With ωB97X-D3(BJ), we obtain for gaseous ZnCl(O2CH) (name: chloro(formato)zinc) a R_Zn–Cl of 2.099 angstrom, a distance from central Zn to ligand O of 2.031 angstrom, a ∠Cl–Zn–O of 147 degrees and a bond angle ∠(O–Zn–O) of 65 degrees.

Calculations on gaseous ZnCl(OSiH3)⁺ (doublet, cation of: chloro(siloxo)zinc) with ωB97X-D3(BJ) yield a R_Zn–Cl of 2.046 angstrom, a R_Zn–O of 1.848 angstrom and a ∠Cl–Zn–O of 180 degrees.

Calculations on gaseous ZnCl(StBu) (name: (tert-butanethiolato)chlorozinc) with ωB97X-D3(BJ) yield a R_Zn–Cl of 2.100 angstrom, a R_Zn–S of 2.143 angstrom and a ∠Cl–Zn–S of 179 degrees.

With ωB97X-D3(BJ), we obtain for gaseous ZnCl(Me-amd)⁻ (doublet, anion of: chloro(N,N'-dimethylacetamidinato)zinc) a R_Zn–Cl of 2.314 angstrom, a distance from central Zn to ligand N of 2.154 angstrom, a ∠Cl–Zn–N of 109 degrees and a bond angle ∠(N–Zn–N) of 62 degrees.

Calculations on the complex of Rh(C₂H₅)Cl₂ with Zn(C₂H₅)Cl formed when RhCl₃ and Zn(C₂H₅)₂ exchange ligands in the gas phase (in the singlet electronic state) with ωB97X-D3(BJ) yield a Zn–Cl distance (bond formed in the reaction) of 2.33 angstrom and a Mayer bond order of the Zn–Cl bond formed in the reaction of 0.49.

With PBE0-D3(BJ), we obtain for gaseous ZnCl(OMe) an interatomic distance between the central zinc atom and the chlorine atom of the ligand of 2.065 angstrom, an interatomic distance between the central zinc atom and the oxygen atom of the ligand of 1.752 angstrom, an IAO atomic charge at the Zn centre of 1.38 e and a net atomic charge of the central zinc atom by Bader partitioning of 1.17 e.

With ωB97X-D3(BJ), we obtain for gaseous ZnCl(iPr-amd)⁻ (doublet, anion of: chloro(N,N'-diisopropylacetamidinato)zinc) a R_Zn–Cl of 2.332 angstrom, a shortest centre–ligand Zn–N bond distance of 2.149 angstrom, a longest Zn–N distance from the central atom to a ligand of 2.154 angstrom, a narrowest Cl–Zn–N angle of 105 degrees, a maximum Cl-Zn-N angle of 106 degrees and a bond angle ∠(N–Zn–N) of 62 degrees.

With ωB97X-D3(BJ), we obtain for the gas-phase protolysis Zn(C2H5)2 + HCl → Zn(C2H5)Cl + C2H6 a r_Zn–Cl (new bond in product 1) of 2.11 angstrom, a BO_Mayer(Zn–Cl) of the new bond in product 1 of 1.02, a Hirshfeld atomic charge of zinc in product 1 of 0.50 e, a H–C internuclear separation for the new bond in the second-listed product of 1.10 angstrom and a MBO of the newly formed H–C bond in product 2 of 0.98.

With ωB97X-D3(BJ), we obtain for the product complex of the gas-phase ligand exchange WO2Cl2 + Zn(C2H5)2 → WO2(C2H5)Cl + Zn(C2H5)Cl (singlet) a Zn–Cl distance (bond formed in the reaction) of 2.29 angstrom and a Mayer bond order of the Zn–Cl bond formed in the reaction of 0.62.

With ωB97X-D3(BJ), we obtain for the saddle point for the gas-phase ZnCl₂ + SiH₂Cl₂ → Zn(SiHCl₂)Cl + HCl silylation reaction (along the singlet reaction coordinate) a d(Zn–Cl) of the breaking bond of 2.36 angstrom, a MBO(Zn–Cl) for the breaking bond of 0.59, a d(H–Si) of the breaking bond of 1.91 angstrom, a MBO(H–Si) for the breaking bond of 0.27, a Zn···Si separation in the nascent bond of 2.55 angstrom and a Mayer bond order of the incipient Zn···Si bond of 0.57.

Calculations on the insertion reaction ZnCl₂ + SiCl₂ → Zn(SiCl₃)Cl in the gas phase with ωB97X-D3(BJ) yield an interatomic distance of the former Zn–Cl bond in the product of 3.61 angstrom, a Mayer bond index for the cleaved Zn-Cl bond in the product of 0.04, a newly formed Zn–Si bond distance in the product of 2.33 angstrom, a Mayer bond order (MBO) of the newly formed Zn–Si bond in the product of 0.90, a newly formed Si–Cl bond distance in the product of 2.04 angstrom and a Mayer bond order (MBO) of the newly formed Si–Cl bond in the product of 1.19.

Calculations on gaseous ZnCl(NMe2) (name: chloro(dimethylamido)zinc) with ωB97X-D3(BJ) yield a R_Zn–Cl of 2.093 angstrom, a R_Zn–N of 1.798 angstrom and a ∠Cl–Zn–N of 180 degrees.

Calculations on gaseous ZnClBr (name: bromochlorozinc) with ωB97X-D3(BJ) yield a R_Zn–Cl of 2.087 angstrom, a R_Zn–Br of 2.216 angstrom and a ∠Br–Zn–Cl of 180 degrees.

Calculations on gaseous ZnClI (name: chloroiodozinc) with ωB97X-D3(BJ) yield a R_Zn–Cl of 2.092 angstrom, a R_Zn–I of 2.389 angstrom and a ∠Cl–Zn–I of 180 degrees.

Calculations on gaseous [ZnCl(SMe)]2 with PBE0-D3(BJ) yield an interatomic distance between the central zinc atom and the chlorine atom of the ligand of 2.117 angstrom, an interatomic distance between the central zinc atom and the sulfur atom of the ligand of 2.319 angstrom, an IAO atomic charge at the Zn centre of 1.29 e, a net atomic charge of the central zinc atom by Bader partitioning of 1.00 e and a separation of the two central atoms of 2.905 angstrom.

Calculations on the TS for the homogeneous vapor-phase exchange of ligands that converts MoO₂Cl₂ and Zn(C₂H₅)₂ into MoO₂(C₂H₅)Cl and Zn(C₂H₅)Cl (along the singlet reaction coordinate) with ωB97X-D3(BJ) yield a Zn···Cl separation in the nascent bond of 2.96 angstrom and a Mayer bond order of the incipient Zn···Cl bond of 0.06.

With ωB97X-D3(BJ), we obtain for the complex of GeCl₃CH₂CH₃ with Zn(C₂H₅)Cl formed when GeCl₄ and Zn(C₂H₅)₂ exchange ligands in the gas phase (in the singlet electronic state) a Zn–Cl distance (bond formed in the reaction) of 2.15 angstrom and a Mayer bond order of the Zn–Cl bond formed in the reaction of 0.93.

Calculations on the metathesis reaction RhCl₃ + Zn(C₂H₅)₂ → Rh(C₂H₅)Cl₂ + Zn(C₂H₅)Cl in the gas phase with ωB97X-D3(BJ) yield a Zn–Cl internuclear separation for the new bond in the second-listed product of 2.11 angstrom, a MBO of the newly formed Zn–Cl bond in product 2 of 1.02 and a Hirshfeld charge on Zn in the second product of 0.50 e.

With ωB97X-D3(BJ), we obtain for gaseous ZnCl2(NMe3)⁻ (doublet, anion of: dichloro(trimethylamine)zinc) a distance from central Zn to ligand Cl of 2.333 angstrom, a R_Zn–N of 2.291 angstrom, a bond angle ∠(Cl–Zn–Cl) of 115 degrees and a ∠Cl–Zn–N of 94 degrees.

With ωB97X-D3(BJ), we obtain for gaseous ZnCl(dmp)⁻ (doublet, anion of: chloro(3-dimethylaminopropyl)zinc) (remark: the ion is at best metastable) a R_Zn–Cl of 2.365 angstrom, a distance from central Zn to ligand C of 2.061 angstrom, a R_Zn–N of 2.375 angstrom, a ∠C–Zn–Cl of 111 degrees, a ∠C–Zn–N of 85 degrees and a ∠Cl–Zn–N of 94 degrees.

With ωB97X-D3(BJ), we obtain for the complex of Al(C₂H₅)(CH₃)₂ with Zn(C₂H₅)Cl formed when Al(CH₃)₂Cl and Zn(C₂H₅)₂ exchange ligands in the gas phase (in the singlet electronic state) a Zn–Cl distance (bond formed in the reaction) of 2.39 angstrom and a Mayer bond order of the Zn–Cl bond formed in the reaction of 0.49.

With ωB97X-D3(BJ), we obtain for the gas-phase abstraction TS connecting the reactants ZnCl₂ + CH₃ to the products ZnCl + CH₃Cl (on the doublet surface) a d(Zn–Cl) of the breaking bond of 2.35 angstrom, a MBO(Zn–Cl) for the breaking bond of 0.68, a C···Cl separation in the nascent bond of 2.02 angstrom and a Mayer bond order of the incipient C···Cl bond of 0.57.